Calculated properties

Task: estimate the DFT (r2SCAN) result for Nb2CAs MAX phase (P63/mmc).
Answer: mean vibrational wavenumber of the Nb sublattice 195 cm^-1, mean vibrational wavenumber of the C sublattice 547 cm^-1 and mean vibrational wavenumber of the As sublattice 203 cm^-1

Q: What does r2SCAN+U give for CuMnO6Te (P42nm, #102)?
A: The mean phonon frequency is 381 cm^-1, the Θ_D from the first moment of the phonon DOS is 730 K, the maximum phonon gap width Δω_max is 27 cm^-1, the zero-point energy is 70.8 meV per atom and the isochoric specific heat capacity (298 K) is 0.489 J g⁻¹ K⁻¹.

Q: What does DFT (r2SCAN) give for BaDy2O5Pd (P4/mbm, #127)?
A: The mean vibrational wavenumber of the Ba sublattice is 102 cm^-1, the mean vibrational wavenumber of the Dy sublattice is 138 cm^-1, the mean vibrational wavenumber of the Pd sublattice is 216 cm^-1 and the mean vibrational wavenumber of the O sublattice is 386 cm^-1.

Task: estimate the r2SCAN+rVV10 result for LiNa2Se6Y3 (C2/m, #12).
Answer: mean vibrational wavenumber of the Na sublattice 159 cm^-1, mean vibrational wavenumber of the Li sublattice 148 cm^-1, mean vibrational wavenumber of the Y sublattice 144 cm^-1 and mean vibrational wavenumber of the Se sublattice 135 cm^-1

Task: estimate the DFT (r2SCAN) result for B2CdFKO6Zn2 (P-31c, #163).
Answer: mean vibrational wavenumber of the K sublattice 111 cm^-1, mean vibrational wavenumber of the Cd sublattice 131 cm^-1, mean vibrational wavenumber of the Zn sublattice 194 cm^-1, mean vibrational wavenumber of the B sublattice 897 cm^-1, mean vibrational wavenumber of the O sublattice 492 cm^-1 and mean vibrational wavenumber of the F sublattice 223 cm^-1

Q: What does DFT (r2SCAN) give for Ge2K2O7Zr (C2/c, #15)?
A: The mean vibrational wavenumber of the K sublattice is 124 cm^-1, the mean vibrational wavenumber of the Zr sublattice is 226 cm^-1, the mean vibrational wavenumber of the Ge sublattice is 304 cm^-1 and the mean vibrational wavenumber of the O sublattice is 439 cm^-1.

Task: estimate the DFT (r2SCAN) result for B2Eu3O6 (C2/c, #15).
Answer: mean vibrational wavenumber of the Eu sublattice 109 cm^-1, mean vibrational wavenumber of the B sublattice 876 cm^-1 and mean vibrational wavenumber of the O sublattice 447 cm^-1

Task: estimate the DFT (r2SCAN) result for KO12P4Sm (C2/c, #15).
Answer: mean vibrational wavenumber of the K sublattice 99 cm^-1, mean vibrational wavenumber of the Sm sublattice 140 cm^-1, mean vibrational wavenumber of the P sublattice 641 cm^-1 and mean vibrational wavenumber of the O sublattice 526 cm^-1

Task: estimate the DFT (r2SCAN) result for ordered Cd0.8Zn0.2O (I4, #79).
Answer: mean vibrational wavenumber of the Cd sublattice 133 cm^-1, mean vibrational wavenumber of the Zn sublattice 149 cm^-1 and mean vibrational wavenumber of the O sublattice 329 cm^-1

Task: estimate the r2SCAN+rVV10 result for PSe (C2/m, #12).
Answer: mean vibrational wavenumber of the P sublattice 289 cm^-1 and mean vibrational wavenumber of the Se sublattice 131 cm^-1

Task: estimate the DFT (r2SCAN) result for YCuZrS4 (Imma).
Answer: mean phonon frequency 198 cm^-1, Θ_D from the first moment of the phonon DOS 381 K, maximum phonon gap width Δω_max 0 cm^-1, zero-point energy 36.9 meV per atom and isochoric specific heat capacity (298 K) 0.430 J g⁻¹ K⁻¹

Q: What does DFT (r2SCAN) give for zircon-type CrEuO4?
A: The mean vibrational wavenumber of the Eu sublattice is 110 cm^-1, the mean vibrational wavenumber of the Cr sublattice is 430 cm^-1 and the mean vibrational wavenumber of the O sublattice is 403 cm^-1.

Task: estimate the DFT (r2SCAN) result for CdCl2Cs2O6V2 (Cm, #8).
Answer: mean vibrational wavenumber of the Cs sublattice 55 cm^-1, mean vibrational wavenumber of the Cd sublattice 103 cm^-1, mean vibrational wavenumber of the V sublattice 407 cm^-1, mean vibrational wavenumber of the O sublattice 419 cm^-1 and mean vibrational wavenumber of the Cl sublattice 125 cm^-1

Task: estimate the r2SCAN+rVV10 result for S3Sb2 (P21/c, #14).
Answer: mean vibrational wavenumber of the Sb sublattice 115 cm^-1 and mean vibrational wavenumber of the S sublattice 219 cm^-1

Task: estimate the DFT (r2SCAN) result for Se4TiV2 (C2/m, #12).
Answer: mean vibrational wavenumber of the Ti sublattice 191 cm^-1, mean vibrational wavenumber of the V sublattice 195 cm^-1 and mean vibrational wavenumber of the Se sublattice 155 cm^-1

Q: What does DFT (r2SCAN) give for Cu2S4SiZn (Pc, #7)?
A: The mean vibrational wavenumber of the Cu sublattice is 118 cm^-1, the mean vibrational wavenumber of the Zn sublattice is 147 cm^-1, the mean vibrational wavenumber of the Si sublattice is 381 cm^-1 and the mean vibrational wavenumber of the S sublattice is 286 cm^-1.

Q: What does r2SCAN+rVV10 give for ISbTe (C2/m, #12)?
A: The mean vibrational wavenumber of the Sb sublattice is 99 cm^-1, the mean vibrational wavenumber of the Te sublattice is 103 cm^-1 and the mean vibrational wavenumber of the I sublattice is 66 cm^-1.

Task: estimate the DFT (r2SCAN) result for Heusler Ru2TiSn (Fm-3m).
Answer: mean phonon frequency 195 cm^-1, Θ_D from the first moment of the phonon DOS 374 K, maximum phonon gap width Δω_max 0 cm^-1, zero-point energy 36.3 meV per atom and isochoric specific heat capacity (298 K) 0.250 J g⁻¹ K⁻¹

Task: estimate the DFT (r2SCAN) result for BrLa3O4 (Cmcm, #63).
Answer: mean vibrational wavenumber of the La sublattice 141 cm^-1, mean vibrational wavenumber of the O sublattice 346 cm^-1 and mean vibrational wavenumber of the Br sublattice 76 cm^-1

Task: estimate the DFT (r2SCAN) result for CuO2Rb (Cmcm, #63).
Answer: mean vibrational wavenumber of the Rb sublattice 85 cm^-1, mean vibrational wavenumber of the Cu sublattice 282 cm^-1 and mean vibrational wavenumber of the O sublattice 425 cm^-1

Task: estimate the DFT (r2SCAN) result for Ru7W (P-6m2, #187).
Answer: mean vibrational wavenumber of the W sublattice 143 cm^-1 and mean vibrational wavenumber of the Ru sublattice 196 cm^-1

Task: estimate the DFT (r2SCAN) result for PdPtS2 (Pmna, #53).
Answer: mean phonon frequency 242 cm^-1, Θ_D from the first moment of the phonon DOS 465 K, maximum phonon gap width Δω_max 86 cm^-1, zero-point energy 45.1 meV per atom and isochoric specific heat capacity (298 K) 0.238 J g⁻¹ K⁻¹

Task: estimate the r2SCAN+U result for B4Cr3LaO12 (R32, #155).
Answer: mean vibrational wavenumber of the La sublattice 129 cm^-1, mean vibrational wavenumber of the Cr sublattice 320 cm^-1, mean vibrational wavenumber of the B sublattice 892 cm^-1 and mean vibrational wavenumber of the O sublattice 521 cm^-1

Task: estimate the DFT (r2SCAN) result for Co7Nb2 (Fmmm, #69).
Answer: mean vibrational wavenumber of the Nb sublattice 150 cm^-1 and mean vibrational wavenumber of the Co sublattice 198 cm^-1